DFT results

Task: estimate the HSE result for a magnesium–beryllium defect pair (Mg_Ga–Be_Ga) in wurtzite GaN (P63mc) (net spin 0 μB at charge 0 and 1 μB at charge -1) (remark: one charge is never the lowest (negative U); the spin is unsure).
Answer: (0/1−) acceptor level above the valence band 0.31 eV and (0/1−) acceptor level below the conduction band 2.90 eV

Q: What does r²SCAN give for a Zn atom (bonded to 4 O; 3.09 Å from the defect) at interstitial H (charge +1; as a hydroxyl; nearest metals Ga at 2.3 Å, Zn at 2.6 Å, Zn at 2.6 Å, Ga at 3.1 Å and Zn at 3.1 Å) in non-crystalline Ga-Zn oxide of metal composition Ga:Zn = 2:1 (remark: not checked against measurements; a learned potential made the glass; without the cell's charged background, about 0.2 eV higher per unit of positive charge; with the core hole its sign may differ)?
A: The initial-state ΔBE(Zn 1s) vs. the Zn mean in the defect-free film is -0.36 eV and the initial-state Zn 1s core-level shift (CLS) from the same atom's binding energy in the pristine structure is -0.02 eV.

Q: What does r2SCAN+rVV10 give for the band of the O-H stretch of hydrogen-bonded OH bonded to two Al (one mode per cell) at the reacting site after the step O-SiMe3* + Al2Me6 → O-Al2Me5* + SiMe4 (earlier: SiMe3(NMe2) binds at O-H and loses NMe2 as HNMe2) on hydroxylated α-Al2O3(0001) surface with 15.3 bridging OH groups per nm² (1.4 nm² cell) (remark: such values missed their lab check in r2SCAN+rVV10; the product may have lower forms; rough for a hydrogen-bonded group)?
A: The anharmonic wavenumber estimated from a Morse potential is 3395 1/cm.

Task: estimate the HSE result for nitrogen vacancy (V_N) in the vicinity of the Si3N4/GaN(1-100) interface (1.6 Å into the GaN from interface 2, at a site bonded to 4 Ga) (remark: one site in one model; this method missed its lab check).
Answer: isotropic 69Ga hyperfine parameter at the most spin-polarized atom in charge state -2 2900.6 MHz

Task: estimate the rev-vdW-DF2 with HSE06 band edges result for a manganese substitutional on boron in zinc blende BN (with the pure elements as reservoirs) (remark: not checked against measurements).
Answer: E_form (EF at midgap) 6.67 eV and favoured charge state with the Fermi energy at the middle of the band gap 0.00 e

Q: What does rev-vdW-DF2 give for an ordered monolayer of the carboxylic acid C7H6O2 (R-COOH → RCOO* + H*, R = phenyl, H* on a surface anion) on bare hexagonal La2O3(0001) (remark: not checked against measurements; a small difference, which magnifies errors; at one density or more, includes a rearrangement of the surface)?
A: The grafting energy per additional molecule between grafting densities of 2.99 and 3.74 nm⁻² (negative = favourable) is -2.0 eV and the grafting energy per additional molecule between grafting densities of 3.74 and 4.99 nm⁻² (negative = favourable) is -2.3 eV.

Q: What does ωB97X-D3(BJ) give for the reactant adduct in the vapor-phase protolysis step IrCl3 + N2H4 → Ir(NH2NH)Cl2 + HCl (triplet)?
A: The r(Ir–Cl) of the scissile bond is 2.26 Å, the Ir-Cl MBO (bond broken on reaction) is 0.92, the r(H–N) of the scissile bond is 1.02 Å, the H-N MBO (bond broken on reaction) is 0.94, the r(Ir–N) for the bond made in the reaction is 2.07 Å and the Ir–N Mayer BO (bond made in the reaction) is 0.68.

Task: estimate the rev-vdW-DF2 result for the surface reaction Si3H8* → SiH3SiHSiH3* + H* on silicon-terminated Mo3Si(110) precovered with 3.0 CO/nm² (1.35 nm² cell) (remark: this method missed its lab check on clean surfaces' barriers).
Answer: apparent activation barrier, referenced to the gas-phase reactant -1.69 eV and ETS(covered) − ETS(clean), both relative to the gas phase 0.04 eV